First-principles data

At the GGA-PBEsol level, Bi diffusion along the Si-terminated 3C-SiC(111)/Cu(111) coincidence interface (matched at 13:9 surface cells, rotated by 13.9°, SiC strained by -1.4% and -1.4%) (remark: the same calculation in r2SCAN missed its lab check; an idealized interface) shows an energy difference between substitutional Bi and the most stable state of Bi there of 0.00 eV and an energy of the Bi–vacancy complex on Cu sites above the most stable Bi configuration there of 0.61 eV.